Compound, Symmetry, System, Method, Remark, Result
reaction Mo((CH3)3CN)2(N(CH3)2)2(g) + 2 SiCl4(g) + 2 H2(g) → MoSi2(s) + 2 CH3C(CH2)CH3(g) + 2 CH3NCH2(g) + N2(g) + 8 HCl(g), -, -, optB88-vdW//rev-vdW-DF2, "this method missed its lab check, putting depositions too far uphill", electronic reaction energy 9.20 eV; reaction free energy with each gas at 1 bar (200 °C) 2.66 eV; reaction free energy with each gas at 1 bar (300 °C) 1.45 eV; reaction free energy with each gas at 1 bar (400 °C) 0.25 eV
V2N, P-31m, "vacancy-mediated migration of Os, substituting for V, as a complex with a vacant V site", optB86b-vdW on r2SCAN geometries, not checked against measurements, solute-vacancy binding energy (positive if they attract) 0.51 eV
vertically stacked bilayer of SnSSe over ZrSe2 (SnSSe ordered Se-Sn-S from below) in AbC BcA stacking, -, "stacking notation starts at the bottom, capitals mark anions, common in-plane lattice imposed on the layers", HSE06-D3(BJ) on r2SCAN+rVV10 geometries, not checked against measurements, electrostatic potential step (vacuum above minus below) -371.7 mV
structurally amorphous Ti72Si18O10, -, generated by melt quenching, PBEsol, a learned potential made the glass, typical distance from O to the nearest O 2.88 Å; typical distance from O to the nearest Si 3.17 Å; typical distance from O to the nearest Ti 2.01 Å; typical distance from Si to the nearest Si 3.40 Å; typical distance from Si to the nearest Ti 2.51 Å; typical distance from Ti to the nearest Ti 2.65 Å
monoclinic ZrO2, -, "nearest-neighbor H_i–La_Zr pair, charge +1, spin 1/2, about C1 symmetry, nucleus: O with 2 Zr at 2.06 to 2.13 Å, 1 O at 2.10 Å and 1 La at 2.35 Å, with the most spin", r2SCAN on HSE06 geometries, "a lower, rearranged state exists; in a test radical the isotropic part was over 25% off the all-electron value", isotropic ¹⁷O hyperfine coupling a -79.4 MHz; axial ¹⁷O hyperfine coupling b (A∥ = a + 2b) -76.7 MHz
2H-AlN, -, "nearest-neighbor S_N–C_N pair, charge +1, spin 1/2, about Cs symmetry, nucleus: S with 4 Al at 2.21 to 2.30 Å, part of the defect, 2.96 Å from the atom with the most spin", HSE06, -, quadrupole coupling eQVzz/h of ³³S -4.05 MHz; field-gradient asymmetry η 0.02; net spin on the atom (in its Voronoi cell) 0.074 electrons; net s spin on the atom (in its PAW sphere) 0.007 electrons; net p spin on the atom (in its PAW sphere) 0.047 electrons; net d spin on the atom (in its PAW sphere) 0.002 electrons
the third transition state in the aqueous cleavage of the Si-Ge bond of Si(OH)3-GeH3 (a cluster model of SiGe) by NH2O⁻, -, "3 further explicit waters, etchant at 1 mol/L, associative path; at this point: H transfer", ωB97M-V/SMD//B3LYP-D4, -, intrinsic atomic orbital charge on the central Si 1.90 e; intrinsic atomic orbital charge on the leaving Ge -0.11 e
N lattice diffusion in face-centred cubic Cu, -, -, PBEsol, the same calculation in r2SCAN missed its lab check, activation energy including any defect formation 1.08 eV
the aqueous cleavage of the Si-O bond of Si(OSiH3)2(O⁻)-OSiH3 (a cluster model of SiO2 in an alkali) by water (helped by H3PO4), -, "3 further explicit waters, etchant at 1 mol/L, associative path", PBE0-D3(BJ)/SMD//B3LYP-D4, this method missed its lab check; the change with temperature is unreliable, "log10 of the Eyring rate per bond in s⁻¹ (80 °C, 1 mol/L of etchant) 4.3; log10 of the Eyring rate per bond in s⁻¹ (160 °C, 1 mol/L of etchant) 5.6"
"rearranged form of amorphous HfO2 with F, then modified (added HF: 5.0 per nm²)", -, "recoil ejection of H from the surface, outward normal impulse on the hydrogen atom, bound to 1 surface fluorine atom and recessed 2.36 Å from the highest atom, recoil energy 6.498 eV, one trajectory in a 1.19 nm² cell at 0 K", r2SCAN molecular dynamics, a learned potential made the glass, magnetic moment within the H's atomic spheres (at 1.56 fs) 0.00 μB; magnetic moment within the H's atomic spheres (at 3.36 fs) 0.00 μB; magnetic moment within the H's atomic spheres (at 5.95 fs) 0.17 μB; magnetic moment within the H's atomic spheres (at 10.57 fs) 0.31 μB; magnetic moment within the H's atomic spheres (at 17.32 fs) 0.36 μB; magnetic moment within the H's atomic spheres (at 26.3 fs) 0.37 μB
"amorphous Si2N2O with 1.7 × 10¹⁴ NH2/cm², 3.4 × 10¹⁴ OH/cm² and 3.4 × 10¹⁴ NH/cm²", -, "etch step (*N)(*O)2Si(OH) + H2O(g) → (*N)(*O)Si(OH)2 + *OH (H2O breaking the Si-O back bond), Si site with initial Si-O bond lengths of 1.62, 1.63 and 1.63 Å and Si-N of 1.71 Å, cleavage of the 1.63 Å bond, 1.18 nm² surface cell", HSE06-D3(BJ)//r2SCAN+rVV10, "r2SCAN+rVV10 missed its lab check on barriers; a higher saddle may lie on the way; its edge-sharing tetrahedra may be unusually reactive; one patch of a glass that a learned potential made; one site of one small amorphous model; the surface is metastable, as it has a lower form", activation barrier (from the adsorbed state) 1.78 eV; transition-state energy (relative to the separated reactants) 0.83 eV; reverse barrier 0.42 eV
hexagonal GaN, -, "Os_Ga defect, ground-state configuration in each charge state", DD-r2SCAN, not checked against measurements, "lowest principal value of the elastic dipole (positive if it expands the crystal) (charge +1, Fermi level at the valence band top) 1.4 eV; middle principal value of the elastic dipole (positive if it expands the crystal) (charge +1, Fermi level at the valence band top) 6.8 eV; highest principal value of the elastic dipole (positive if it expands the crystal) (charge +1, Fermi level at the valence band top) 6.8 eV"